DFT results

CdSn2As2 (space group R-3m) by HSE => calculated band gap 0.00 eV
LaSn3P4 (space group Pm-3m) by LDA => calculated band gap 0.00 eV
IrB2 (space group Pmmn) by MS-B86bl => calculated band gap 0.00 eV
CrVO4-type InVO$_{4}$ by AM05 => calculated band gap 3.12 eV